First-principles data

r2SCAN meta-GGA predicts that MgAg3Au4 intermetallic in No. 139 (remark: metallic, and in good metals electrons carry most of the heat) has a bulk modulus divided by modulus of rigidity of 3.98, a speed of sound (longitudinal) of 3.43 km/s, a speed of sound (transverse waves) of 1.49 km/s, a Debye-averaged speed of sound of 1.68 km/s, a θD of 194 K and a minimum lattice thermal conductivity κ_min of 0.53 W/(m·K). r2SCAN+rVV10 gives Cs2Pt3S4 in Fmmm a m*h,b of 1.3 mₑ, a c-axis hole effective mass of 1.4 mₑ and a mh* along a of 2.3 mₑ.